Calculated properties

crystal; space group; case; method; remark; effective mass of electrons [m0]
Li2MnCl4; No. 69; -; DFT (PBE); doubtful; 7.47
Ga2Se3; No. 178; -; DFT (r2SCAN); -; 0.16
orthorhombic La2Ti2O7; No. 36; -; DFT (PBEsol); -; 1.40
Au2O3; No. 43; -; GLLB-SC; -; 0.98
ordered NaTa0.5Nb0.5O3; No. 123; -; DFT (PBEsol); doubtful; 0.40
ordered Ge0.125Si0.875C; No. 156; -; DFT (PBE); -; 0.38
Mg3Y2As4; No. 215; +1.5% equibiaxial strain in (001), other strain components zero; DFT (PBE); -; 0.46
CsCu3S2; No. 164; -; MS2; doubtful; 0.60
ordered Ge2.5Si0.5N4; No. 216; +3% (111) biaxial strain; DFT (PBE); -; 0.28
PBr3; No. 173; -; rev-vdW-DF2; -; 1.04
CaZnRh4O8; No. 216; -; DFT (PBE); -; 0.69
BaFe2HfO6; No. 146; +2% (10-10) biaxial strain; DFT (PBE); doubtful; 8.12
GeBi3SbS7; No. 156; -; rev-vdW-DF2; -; 0.22
HfZr2SiO8; Pmm2; -; mBJ; -; 0.52
Na3B2Ta2NbO12; Amm2; -; DFT (r2SCAN); -; 0.72
InAl2N3; Cc; -1.5% biaxial strain in the (001) plane; DFT (PBE); -; 0.25
Pb2BiTaO6; No. 38; -; rSCAN; -; 0.55
inverse spinel MgGa2O4; No. 74; [010] axis strained by -2.4%, remaining dimensions unchanged; DFT (r2SCAN); -; 0.29
HgAl2Te4; No. 82; -; DFT (PBEsol); doubtful; 0.28
CsCu2Cl3; No. 63; +1.6% (001) biaxial strain; DFT (PBEsol); -; 0.40
CaGaGeH; No. 156; +2% equibiaxial strain in (0001), other strain components zero; revPBE; -; 0.21
WTe2; -; sheet, +3% uniaxial strain along a shortest lattice vector, other dimensions held; WC; -; 0.29
ordered Ge0.5Si0.5O2; No. 4; -; optB86b-vdW; -; 0.58
La2ScInO6; P21/c; +1.12% shear strain between [010] and [001]; DFT (PBE); -; 0.59
ordered MgS0.625Se0.375; No. 156; -; vdW-DF-cx; -; 0.23
Mg5HgSTe2Se3; No. 8; +2.4% (100) biaxial strain; DFT (PBEsol); -; 0.15
ordered CuGa0.5Al0.5O2; No. 10; -; PBE+D3; -; 0.53
ordered Ge1.5Si1.5N4; No. 159; +3% equibiaxial strain in (0001), other strain components zero; GLLB-SC; -; 0.35
Al2BiSe4; No. 126; lattice fixed to that of Ga2BiSe4; DFT (PBEsol); -; 0.40
AgScO2; No. 141; -; LDA (VWN); doubtful: the gap is so narrow that the bands may be inverted; 0.36
Ca6N2PAs; P4/mmm; -; DFT (PBEsol); -; 0.25
ZnPbCl6; -; sheet; DFT (r2SCAN); -; 1.67